Simulation summary

- a free-standing (110) film of 4 cation layers cut from non-polar orthorhombic (Pbcn) HfO2, indexed on a 4.9 × 5.7 × 5.2 Å cell, with 2 H2O taken up on each face per 39 Å² cell: r2SCAN on r2SCAN+rVV10 geometries (remark: not checked against measurements) total energy referenced to the bulk monoclinic (P21/c) crystal and isolated H2O molecules at T = 0 K 86.1 meV per cation, parent bulk phase energy with the monoclinic (P21/c) bulk set to zero 92.7 meV per cation